Simulation summary

According to EAM (force field), cubic WNi3 (Pm-3n) has a polycrystalline longitudinal sound velocity of 4.321 km/s, a shear sound speed (polycrystalline) of 1.532 km/s and a θ_D from elastic constants of 223.8 K.

At the PET-MAD-S 1.6 (machine-learned potential) level, cubic LiScRhPt (F-43m) (using the MgScRhPt cell parameters) shows a polycrystalline longitudinal sound velocity of 3.832 km/s, a shear sound speed (polycrystalline) of 1.964 km/s and a θ_D from elastic constants of 260.2 K.

At the DFT-PBEsol level, cubic PtTe2 (Pa-3) shows a polycrystalline longitudinal sound velocity of 3.746 km/s, a shear sound speed (polycrystalline) of 1.687 km/s and a θ_D from elastic constants of 196.7 K.

At the MACE-MPA-0 (machine-learned potential) level, Mn3Si (Pm-3n) shows a polycrystalline longitudinal sound velocity of 6.429 km/s, a shear sound speed (polycrystalline) of 3.811 km/s and a θ_D from elastic constants of 563.0 K.

According to MACE-MPA-0 (machine-learned potential), cubic Mn3Ge (Pm-3n) (using the Mo3Ge cell parameters) has a polycrystalline longitudinal sound velocity of 3.278 km/s, a shear sound speed (polycrystalline) of 2.448 km/s and a θ_D from elastic constants of 315.3 K.

According to DFT-r2SCAN, rhombohedral IrSn (R-3m) has a polycrystalline longitudinal sound velocity of 4.002 km/s, a shear sound speed (polycrystalline) of 1.737 km/s and a θ_D from elastic constants of 223.2 K.

At the PET-OMat-S (machine-learned potential) level, cubic TiTaCo6 (Fm-3m) shows a polycrystalline longitudinal sound velocity of 5.831 km/s, a shear sound speed (polycrystalline) of 3.196 km/s and a θ_D from elastic constants of 466.6 K.

At the DFT-PBEsol level, Mn2Co3Au3 (Pmmm) (on the lattice of Mn2Pd3Au3) shows a polycrystalline longitudinal sound velocity of 3.460 km/s, a shear sound speed (polycrystalline) of 1.857 km/s and a θ_D from elastic constants of 248.8 K.

At the DFT-r2SCAN level, orthorhombic ordered Ga0.8Al0.2Sb0.4As0.6 (Imm2) shows a polycrystalline longitudinal sound velocity of 4.801 km/s, a shear sound speed (polycrystalline) of 2.809 km/s and a θ_D from elastic constants of 316.3 K.

At the SevenNet-0 (machine-learned potential) level, Lu2Zr2S7 (Fd-3m) shows a polycrystalline longitudinal sound velocity of 4.818 km/s, a shear sound speed (polycrystalline) of 2.252 km/s and a θ_D from elastic constants of 266.3 K.

At the DFT-PBEsol level, SrCrO2 (P4/mmm) (remark: not the ground state) shows a polycrystalline longitudinal sound velocity of 6.244 km/s, a shear sound speed (polycrystalline) of 3.540 km/s and a θ_D from elastic constants of 495.1 K.

At the PET-OMat-S (machine-learned potential) level, TiFe4In (F-43m) shows a polycrystalline longitudinal sound velocity of 5.096 km/s, a shear sound speed (polycrystalline) of 3.130 km/s and a θ_D from elastic constants of 432.3 K.

At the PET-MAD-S 1.6 (machine-learned potential) level, LaHg2Zn (Fm-3m) shows a polycrystalline longitudinal sound velocity of 2.632 km/s, a shear sound speed (polycrystalline) of 0.660 km/s and a θ_D from elastic constants of 78.30 K.

According to DFT-r2SCAN, TaNbCo3Ni3 (Amm2) has a polycrystalline longitudinal sound velocity of 5.566 km/s, a shear sound speed (polycrystalline) of 2.990 km/s and a θ_D from elastic constants of 434.4 K.

According to DFT-PBEsol, NaBa2O6I (Fm-3m) has a polycrystalline longitudinal sound velocity of 5.089 km/s, a shear sound speed (polycrystalline) of 2.939 km/s and a θ_D from elastic constants of 399.9 K.

At the DFT-r2SCAN level, cubic Zn3CuS4 (P-43m) shows a polycrystalline longitudinal sound velocity of 5.220 km/s, a shear sound speed (polycrystalline) of 2.501 km/s and a θ_D from elastic constants of 314.2 K.

At the PET-OMat-S (machine-learned potential) level, cubic IrRuZnGa (F-43m) shows a polycrystalline longitudinal sound velocity of 4.998 km/s, a shear sound speed (polycrystalline) of 2.606 km/s and a θ_D from elastic constants of 360.6 K.

According to PET-OMat-S (machine-learned potential), cubic ordered Zr0.5Ti0.5Co (Fm-3m) has a polycrystalline longitudinal sound velocity of 5.341 km/s, a shear sound speed (polycrystalline) of 2.678 km/s and a θ_D from elastic constants of 364.0 K.

At the MEAM (force field) level, Cu3Au-type VPt3 shows a polycrystalline longitudinal sound velocity of 4.639 km/s, a shear sound speed (polycrystalline) of 2.123 km/s and a θ_D from elastic constants of 292.5 K.

According to DFT-PBEsol, orthorhombic Hf2ZnAl (Amm2) has a polycrystalline longitudinal sound velocity of 4.647 km/s, a shear sound speed (polycrystalline) of 2.710 km/s and a θ_D from elastic constants of 340.4 K.

According to GFN1-xTB (tight binding), monoclinic B6As5Sb (Pm) has a polycrystalline longitudinal sound velocity of 7.366 km/s, a shear sound speed (polycrystalline) of 4.568 km/s and a θ_D from elastic constants of 628.6 K.

At the PET-OMAD-S (machine-learned potential) level, ScIn3N4 (Pm-3m) shows a polycrystalline longitudinal sound velocity of 6.585 km/s, a shear sound speed (polycrystalline) of 3.784 km/s and a θ_D from elastic constants of 542.5 K.

At the DFT-PBEsol level, cubic LuAuPd4 (F-43m) shows a polycrystalline longitudinal sound velocity of 4.362 km/s, a shear sound speed (polycrystalline) of 2.228 km/s and a θ_D from elastic constants of 291.1 K.

At the PET-OMat-S (machine-learned potential) level, Cu3IrCd8 (Pm-3m) (on the lattice of Cu3IrIn8) shows a polycrystalline longitudinal sound velocity of 3.100 km/s, a shear sound speed (polycrystalline) of 1.381 km/s and a θ_D from elastic constants of 166.2 K.